Calculated properties

Pt$_4$GaSn(101) surface (space group No. 123), 10.2 Å thin film by r2SCAN => average distance from each atom to its closest neighbor 2.521 Å, z$_{max}$ − z$_{min}$ of the slab's atomic positions 8.289 Å, shortest interatomic distance d$_{min}$ 2.444 Å
YAgCuIn(110) surface (space group No. 216), 7.1 Å thin film by r2SCAN => average distance from each atom to its closest neighbor 2.845 Å, z$_{max}$ − z$_{min}$ of the slab's atomic positions 5.435 Å, shortest interatomic distance d$_{min}$ 2.832 Å
MgZnSSe(11-20) surface (space group No. 160), 4.0 Å thin film by r2SCAN => average distance from each atom to its closest neighbor 2.306 Å, z$_{max}$ − z$_{min}$ of the slab's atomic positions 2.338 Å, shortest interatomic distance d$_{min}$ 2.249 Å
TiIr$_2$(010) surface (space group No. 65), 5.9 Å thin film by r2SCAN => average distance from each atom to its closest neighbor 2.666 Å, z$_{max}$ − z$_{min}$ of the slab's atomic positions 3.818 Å, shortest interatomic distance d$_{min}$ 2.647 Å
MgNi$_4$As$_2$(001) surface (space group No. 136), 3.7 Å thin film by r2SCAN => average distance from each atom to its closest neighbor 2.312 Å, z$_{max}$ − z$_{min}$ of the slab's atomic positions 2.433 Å, shortest interatomic distance d$_{min}$ 2.262 Å
VRu$_3$Si$_2$(110) surface (space group No. 123), 4.1 Å thin film by PBEsol => average distance from each atom to its closest neighbor 2.471 Å, z$_{max}$ − z$_{min}$ of the slab's atomic positions 2.091 Å, shortest interatomic distance d$_{min}$ 2.444 Å
ZrAu2 (space group I4/mmm), (100) surface, 5.3 Å film by r2SCAN => average distance from each atom to its closest neighbor 2.785 Å, z$_{max}$ − z$_{min}$ of the slab's atomic positions 3.491 Å, shortest interatomic distance d$_{min}$ 2.773 Å
ErRu2Si2 (space group I4/mmm), (100) surface, 4.1 Å film by PBEsol => average distance from each atom to its closest neighbor 2.458 Å, z$_{max}$ − z$_{min}$ of the slab's atomic positions 2.198 Å, shortest interatomic distance d$_{min}$ 2.332 Å
RuIr(110) surface (space group No. 141), 5.4 Å thin film by r2SCAN => average distance from each atom to its closest neighbor 2.547 Å, z$_{max}$ − z$_{min}$ of the slab's atomic positions 3.683 Å, shortest interatomic distance d$_{min}$ 2.544 Å
scheelite-type LuVO4 (space group I41/a), (101) surface, 9.0 Å film by HSE06 => average distance from each atom to its closest neighbor 1.779 Å, z$_{max}$ − z$_{min}$ of the slab's atomic positions 8.158 Å, shortest interatomic distance d$_{min}$ 1.658 Å
V6Mo (space group C2/m), (100) surface, 13.3 Å film by r2SCAN => average distance from each atom to its closest neighbor 2.488 Å, z$_{max}$ − z$_{min}$ of the slab's atomic positions 12.05 Å, shortest interatomic distance d$_{min}$ 2.276 Å
InGa$_3$Se$_4$ (space group No. 10), ultrathin sheet, 2L by HSE06+D3 => average distance from each atom to its closest neighbor 2.479 Å, distance between the outermost atomic planes 13.39 Å, average spacing between neighboring layers 8.432 Å